Computed values

| Formula | Space group | System | Theory | Remark | Result | measured |
|---|---|---|---|---|---|---|
| ordered In₀.₅Ga₀.₅P₀.₅Sb₀.₂₅As₀.₂₅ | P1 | - | DFT-r2SCAN | doubtful: the gap is so narrow that the bands may be inverted | harmonic average of the effective mass of holes over crystal directions 0.113 m_e | - |
| PtGe2 | I4/mmm | - | DFT-PBEsol | - | density of states within about 0.2 eV of the Fermi energy 0.570 states/eV per atom; average Fermi velocity 5.873 10⁵ m/s; energy relative to the Pnnm phase 367.1 meV per atom | - |
| AuCu9Sn2 | P3m1 | - | DFT-PBEsol | doubtful | density of states within about 0.4 eV of the Fermi energy 0.334 states/eV per atom | - |
| V₂GeO₄F₂ | Pnma | - | r²SCAN+rVV10 | - | magnetization M 0.4 μ_B/atom | - |
| InTa₄Te₄Se₄ | F4̄3m | - | MACE-MPA-0 (machine-learned potential) | - | lowest zone-center optical phonon frequency (negative if imaginary) 44.71 cm⁻¹ | - |
| BiKO₃ | Pm3̄m | using the KNbO₃ cell parameters | DFT-HSE06 | - | theoretical band gap 0.0 eV | unstrained BiKO3 (phase not stated): band gap 2.04 eV |
| Ni₃PdCo₂Fe₂ | Pmm2 | shear strain of +4.5% between the [100] and [010] directions | PET-OMat-S (machine-learned potential) | - | energy relative to the unstrained structure 9.153 meV per atom; σ_shear 5.634 GPa | - |
| SnRuBa₂O₆ | P4/mmm | +1% isotropic strain within the (001) plane | DFT-PBEsol | - | density of states within about 0.2 eV of the Fermi energy 0.375 states/eV per atom; energy relative to the unstrained structure 2.238 meV per atom; avg. in-plane stress (+ = tension) 2.559 GPa | - |
| InTi₃N₄ | Pm3̄m | - | PBE+rVV10L | - | E_form -1.1 eV/atom | - |
| Nb₂Ta₃Hf₂C₇ | I4mm | (001) in-plane biaxial strain of +2%, no out-of-plane cell relaxation | DFT-PBEsol | - | mean NN distance 2.224 Å; shortest Hf–neighbor distance in the first coordination shell 2.262 Å; longest center-to-vertex distance in the Hf coordination polyhedron 2.288 Å | - |
| PtSnS₄ | P2/m | - | PBE+D3(BJ) | - | E_form -0.5 eV/atom | - |
| TiO₂-B | - | - | r²SCAN0 | - | theoretical E_g^dir 5.794 eV | TiO2 (anatase, I41/amd): smallest direct gap 3.5 eV |